DFT results

SrMg6Al2 [P4/mmm], +0.75% biaxial strain in the (001) plane by DFT (r2SCAN) -> strain component in the direction normal to (001) -0.861 %
CoGeLa [No. 129], ε$_{biax}$ = -2.25% in the (001) plane by DFT (PBEsol) -> strain component in the direction normal to (001) 2.847 %
BeCaO$_{2}$ [No. 122], ε$_{biax}$ = +1.5% in the (001) plane by hybrid DFT (HSE06) -> strain component in the direction normal to (001) -2.174 %
Ge$_{2}$Nb [No. 139], ε$_{biax}$ = +0.75% in the (001) plane by DFT (r2SCAN) -> strain component in the direction normal to (001) -0.321 %